Ti2CN [I41/amd], Ag migration by the vacancy mechanism, an ordered alloy, on Ti's site, paired with a vacancy of Ti by optB86b-vdW on r²SCAN geometries (remark: the same calculation in r2SCAN missed its lab check; diffusion in real samples may be far faster) -> diffusion activation energy at the equilibrium vacancy concentration, bulk Ti reference 9.30 eV
a rearranged form of bare monoclinic HfO2(001), after replacing 2.8 O per nm² by 2 Cl each, 1.05 nm² cell by r²SCAN+rVV10 (remark: a rebuilt layer, which a real surface needn't reach) -> average Bader charge, before surface modification, on surface Hf atoms that receive 2 added Cl 2.65 e, average Bader charge on surface Hf atoms with 2 added Cl, after surface modification 2.62 e, starting mean length of the surviving Hf–O back bonds at surface Hf to which 2 added Cl will be bonded 2.113 angstrom, mean Hf–O back-bond length after modification, intact back bonds of surface Hf bonded to 2 added Cl 2.122 angstrom
(101)-oriented α-cristobalite SiO₂ with a single-silanol surface concentration of 4.9 × 10¹⁴ cm⁻², O atom (in H3O3Si; bonded to H and O; accepting an H bond from O, donating an H bond to O) of the adsorbed product of the step O-SiH3* + O3 → O-SiH2(OOOH)* (earlier: SiH3(NiPr2) binds at O-H and loses NiPr2 as HNiPr2), coverage 0.61 per nm² by r²SCAN on r²SCAN+rVV10 geometries (remark: the product may have lower forms; less sure, as electrons probably drifted into a level that the hole pulls down) -> QTAIM charge of O in the presence of the core hole, including the hole's charge -0.37 e, screening electrons gained by the adsorbate with the core hole (Bader count, which overstates charge transfer) 0.11
the gas-phase dissociative ionization e⁻ + InCl2(SMe) → InCl(SMe)⁺ + Cl + 2 e⁻ by ωB97M-V//ωB97X-D3(BJ) (remark: not checked against measurements) -> 0 K thermochemical limit for the reaction 11.18 eV
amorphous oxide of Ga and Zn in the atomic ratio 1:2, O atom (bonded to 3 Ga and 1 Zn; 2.57 Å from the defect) at an O vacancy (charge 0; the missing O was bonded to 2 Ga and 1 Zn; nearest metals Ga at 1.5 Å, Ga at 1.6 Å, Zn at 2.0 Å, Zn at 2.7 Å and Zn at 3.6 Å) by DFT (r2SCAN) (remark: not checked against measurements; a learned potential made the glass; with the core hole its sign may differ) -> initial-state contribution to the O 1s binding energy shift from the average over O atoms in the defect-free film 0.65 eV, initial-state ΔBE(O 1s) vs. the same atom without the defect 0.01 eV
amorphous oxide of Ga and Zn in the atomic ratio 1:1, Zn atom (bonded to 5 O; to 4 O without the defect; 2.44 Å from the defect) at interstitial H (charge -1; as a hydroxyl; nearest metals Ga at 2.2 Å, Ga at 2.4 Å, Zn at 2.4 Å, Zn at 2.6 Å and Zn at 2.7 Å) by DFT (r2SCAN) (remark: such values missed their lab check; a learned potential made the glass; metals trap two of the electrons, and in HSE06 such forms are almost never as stable as charge +1; includes a lasting rearrangement of the glass) -> ⁶⁷Zn C_Q 18.5 MHz, asymmetry parameter η of the electric field gradient tensor 0.88
an isolated pair of neutral O and Cd atoms, lowest electronic state found, relative to the separate atoms by scalar-relativistic r²SCAN (remark: not checked against measurements) -> interatomic potential at 0.5 Å 779.5 eV, interatomic potential at 0.6 Å 427.8 eV, interatomic potential at 0.7 Å 244.9 eV, interatomic potential at 0.8 Å 146.0 eV, interatomic potential at 0.9 Å 89.12 eV, interatomic potential at 1 Å 54.71 eV
O-site F dopant in a-In₂O₃, at an O site originally bonded to In at 2.12 Å, In at 2.13 Å, In at 2.26 Å, In at 2.36 Å, Fermi level at the conduction band minimum, against ½F2 and ½O2 by DFT (r2SCAN) (remark: a learned potential made the glass; not checked against measurements; one site in one model; in a larger cell the conduction band may take its electrons) -> defect formation energy E^f[X^q] for q = -1 2.42 eV